Calculated properties

According to PET-OMat-S (machine-learned potential), calcium nickel aluminum silicide (Ca3NiAl3Si2) in P-62m, hexagonal (remark: without LO-TO splitting) has a highest Γ-point phonon frequency of 315 1/cm. At the HSE06 level, the (101) facet of niobium chromium silicide (Nb4CrSi3) in I4/mcm, tetragonal (film thickness 4.4 Å) shows a computed VBM–CBM gap of 0.00 eV.